Calculated properties

1. amorphous HfO₂ surface bearing 6.7 OH groups per nm², reaction O-H* + Hf(NEtMe)4 → O-Hf(NEtMe)3* + HNEtMe (Hf(NEtMe)4 = tetrakis(ethylmethylamido)hafnium) at a full inhibitor layer of butanethiol (bound by BuSH + OH* → C4H9S* + H2O; 3.3 per nm²), 1.19 nm² cell: HSE06-D3(BJ)//r²SCAN+rVV10 (remark: not checked against measurements; from a constrained structure, not a true saddle; one patch of a glass that a learned potential made) transition-state level, with the zero of energy at the separated reactants 0.62 eV, surface reaction barrier starting from the adsorbed state 1.52 eV, inhibitor-induced shift in transition-state energy (inhibited minus uninhibited surface, each at its best site) 2.82 eV
2. the aqueous cleavage of the V-O bond of VO(OH)2-OVO(OH)2 (a cluster model of V2O5) by H2O2 (keeping its O-O bond), 3 further explicit waters, etchant at 1 mol/L, a path on which the metal first binds the new group: LC-ωPBE-D3(BJ)/SMD//B3LYP-D4 (remark: this method missed its lab check; the metal has fewer neighbors than in many solids, so may react far more easily than its film; the metal may hold too few waters; ωB97M-V's barriers on metals are below measured ones; forms with a further bridge, which can be much lower, were left out) Gibbs free energy barrier at 25 °C (largest rise from the reactants or any preceding minimum) 47.4 kJ/mol, lg(k/s⁻¹) per bond from Eyring theory at 25 °C and c(etchant) = 1 mol/L 4.5
3. C₂HF₃ + H⁻ channel of DEA to gaseous CH₂FCF₂, parent molecule: 1,1,2-trifluoroethyl radical: B2GP-PLYP-D3(BJ)//ωB97X-D3(BJ) (remark: not checked against measurements) reaction threshold energy from thermochemistry at 0 K 1.33 eV
4. rearranged form of amorphous InGaZnO4 with OH, recoil ejection of Ga(OH) from the surface, kick along the outward normal to the group Ga(OH) as a whole, which has 3 Ga-O bonds to the surface and whose Ga lies 2.48 Å below the highest atom, 1.16 nm² cell at 0 K: DFT-r2SCAN (remark: a learned potential made the glass) mean length of its Ga-O bonds to the surface (before the kick) 1.87 Å, Ga-O bond length within the group (before the kick) 1.83 Å, O-H bond length within the group (before the kick) 0.97 Å, total Bader charge of the group before recoil 1.24 e, pre-kick Bader charge of the kicked Ga 1.90 e, mean Bader charge on the bonded O neighbors before the kick -1.28 e
5. extra carbon atom in an interstitial position near the SiO₂/SiC(11̄00) boundary (4H polytype), 0.9 Å into the 4H-SiC from interface 1, bonded to 3 C at charge +2, bonded to 3 C + 1 Si at charge -4, Fermi level at the VBM of 4H-SiC, against graphite: DFT-r2SCAN (remark: one site in one model; includes a wider rearrangement of the stack; the defect moves or rebonds away from this site; not converged with the cell's size; an unsure charge correction; not checked against measurements) formation energy of the -2 charge state 6.60 eV, formation energy of the -3 charge state 8.87 eV, formation energy of the -4 charge state 11.65 eV
6. aqueous oxidation of the Si-As bond of SiH2(OH)-AsH2 (a cluster model of arsenic-doped silicon) by H2O2, 3 further explicit waters, etchant at 1 mol/L, multistep oxidation: PBE0-D3(BJ)/SMD//B3LYP-D4 (remark: this method missed its lab check; in ωB97M-V/SMD it lies below a neighboring minimum, so is no barrier from that side) Gibbs free energy of the first transition state (Si-O bond formation and H transfer) relative to the separated reactants at 25 °C 61.6 kJ/mol
7. O vacancy with added 2 H near the interface of amorphous SiO₂ on amorphous InGaZnO₄ (model 2), 1.3 Å into the amorphous InGaZnO4 from interface 2: DFT-HSE06 (remark: one site in one model) total spin magnetisation in charge state +2 0.00 μB
8. alpha-cristobalite SiO₂ (101) surface, single silanol coverage 4.9 /nm², reaction Hf-O-H* + Ti(OMe)4 → Hf-O-Ti(OMe)3* + MeOH (next cycle's ligand exchange; following O-H* + HfCl4 → O-HfCl3* + HCl and then O-HfCl3* + H2O → O-HfCl2(OH)* + HCl and then O-HfCl2(OH)* + H2O → O-HfCl(OH)2* + HCl and then O-HfCl(OH)2* + H2O → O-Hf(OH)3* + HCl; the grafted Hf is bonded to one O and one OH of the surface), 1.63 nm² cell: r²SCAN+rVV10 net Bader charge of the reacting H atom at the saddle point 0.63 e, net Bader charge of the reacting Ti atom at the saddle point 2.27 e
9. the aqueous half-reaction [MoO(H2O)5]²⁺ + e⁻ ⇌ [Mo(OH)2(H2O)4]⁺: ωB97M-V/SMD//B3LYP-D4 with 12 explicit outer waters (remark: the method's mean absolute error on like measurements is 0.19 V; a structure keeps a stray imaginary mode) standard electrode potential relative to the standard hydrogen electrode (SHE) -0.09 V
10. Si dangling bond (backed by three N) near the interface of SiO2 on Si3N4, 2.0 Å into the amorphous Si3N4 from interface 1: DFT-HSE06 (remark: one site in one model; this method missed its lab check) defect effective U parameter centered on charge state 0 1.67 eV
11. clean Cu(111) surface, reaction Ru(EtCp)(NC4H4) → Ru(EtCp)* + NC4H4* (Ru(EtCp)(NC4H4) = (ethylcyclopentadienyl)(pyrrolyl)ruthenium), 0.88 nm² cell, gas at 10 Pa: transition-state theory on r²SCAN+rVV10 (remark: this method missed its lab check on sticking probabilities; a lower, reacted state exists; crowded by its periodic images) lg(A/s⁻¹) for the forward reaction of the adsorbed reactant, T = 250 °C 13.5, log10 of the first-order rate constant for reaction of the adsorbed species, in s⁻¹, at 250 °C 0.8
12. amorphous Al₂O₃ surface bearing 7.2 OH groups per nm², reaction O-H* + MoCl5 → O-MoCl4* + HCl at a full inhibitor layer of ethanethiol (bound by EtSH + OH* → C2H5S* + H2O; 4.5 per nm²), less one molecule per cell,, 1.11 nm² cell: r²SCAN+rVV10 (remark: one patch of a glass that a learned potential made; the slab has a lower form) reacting H···Cl separation at the transition state 1.46 Å, reacting Mo···O separation at the transition state 1.91 Å, reacting O···H separation at the transition state 1.34 Å, reacting Mo···Cl separation at the transition state 2.70 Å
13. wurtzite GaN (P63mc), Cu on Ga's site, charge +1, spin 3/2, about C3v symmetry, nucleus: Cu with 4 N at 1.96 Å, part of the defect and with the most spin: DD-PBE0 on HSE06 geometries (remark: transition-metal guests' couplings missed their lab check; much of the isotropic part may be the PAW potential's error; the orbital term is left out, and may be large) A_iso(⁶³Cu) -230 MHz
14. gaseous Co(CO)2(NO)(NCMe), name: (acetonitrile)dicarbonyl(nitrosyl)cobalt: ωB97M-V//ωB97X-D3(BJ) (remark: not checked against measurements; spin-contaminated) VIE 7.36 eV, adiabatic ionization potential 6.40 eV
15. reaction MoH2Cp2* + H* → MoHCp2* + H2* on Si-terminated hexagonal MoSi2(10-11): rev-vdW-DF2 length of the breaking Mo-H bond in the transition state 2.19 Å, H–H distance at the transition state (forming bond) 0.90 Å, rigid-slab imaginary frequency at the first-order saddle point, given as a positive number 264 cm^-1, q_Bader(ads) at the TS 0.28 e, ZPE correction to E_a,fwd -0.01 eV
16. amorphous indium gallium zinc oxide with an atomic ratio of In:Ga:Zn = 2:1:2, O atom (neighbours Ga at 1.86 Å (which has 5 O), Zn at 1.96 Å (4 O), In at 2.02 Å (5 O); 2.5 Å from the defect) at interstitial H (charge -1; as H on metal; nearest metals Zn at 1.7 Å, Zn at 1.7 Å, In at 2.7 Å, In at 3.2 Å and Zn at 3.4 Å): r²SCAN ΔSCF (remark: not checked against measurements; a learned potential made the glass; usually not the lowest form at this charge; without the cell's charged background, about 0.2 eV higher per unit of positive charge) ΔE_B(O 1s) with respect to the pristine-film O average -0.82 eV